Computed values

Within r2SCAN+rVV10, the reaction Si-O + HCl → Si-Cl + H-O of one molecule with one Si-O bond in glassy MgSiO₃ (at one 1.55 Å bond picked for a low transition state, with the attacked Si bonded to 4 O, and the leaving O to 1 Si and 1 Mg at an angle of 151° to the bond) (remark: this method missed its lab check on reaction energies; a learned potential made the glass; other bonds change too; the search is unsure in glasses with a metal; the molecule falls apart with no barrier; the attacked bond doesn't fully break) is found to have a ΔG_rxn (25 °C, each gas at 1 bar) of 0.92 eV, a ΔG_rxn (400 °C, each gas at 1 bar) of 1.54 eV and a ΔG_rxn (900 °C, each gas at 1 bar) of 2.34 eV.

The reaction W-O + H2 → W-H + H-O of one molecule with one W-O bond in amorphous WO3 (at one 1.83 Å bond picked as typical, with the attacked W bonded to 6 O, and the leaving O to 2 W at an angle of 112° to the bond) was studied in r2SCAN+rVV10 (remark: this method missed its lab check on reaction energies; a learned potential made the glass; its cells are open ones, with large voids; the search is unsure in glasses with a metal; reducing the cations instead may be far more favourable; the attacked bond doesn't fully break), where its ΔG_rxn (25 °C, each gas at 1 bar) equals 1.40 eV, its ΔG_rxn (400 °C, each gas at 1 bar) equals 1.90 eV and its ΔG_rxn (900 °C, each gas at 1 bar) equals 2.58 eV.